Simulation summary

formula, space group, system, method, mean phonon thermal conductivity κ_ph at room temperature from the Peierls-Boltzmann equation with a learned interatomic potential [W/(m·K)], BTE-calculated κ_latt in the direction of easiest heat flow at room temperature (ML interatomic potential) [W/(m·K)], "phonon thermal conductivity κ_ph in the direction where it is lowest, from the Boltzmann equation with an ML potential at room temperature [W/(m·K)]", highest-to-lowest directional ratio of lattice thermal conductivity κ_l at room temperature obtained by solving the BTE with a machine learning potential (MLP), "mean lattice contribution to the thermal conductivity at room temperature with all elements monoisotopic (Boltzmann equation, machine-learnt potential) [W/(m·K)]", "mean relative phonon linewidth at room temperature (BTE, machine-learning potential) [%]"
monoclinic CsScS₃, "P2₁/c, No. 14", temperature: 300, "Boltzmann equation in PET-MAD, on a structure that the potential relaxed and DFT didn't", 1.13, 2.76, 0.30, 9.30, 1.14, 4.3
rhombohedral Sc₂Be₂C₂O, "R-3m, No. 166", temperature: 300, "Boltzmann equation in PET-MAD, on a structure that the potential relaxed and DFT didn't", 22.74, 25.73, 16.77, 1.53, 22.78, 0.8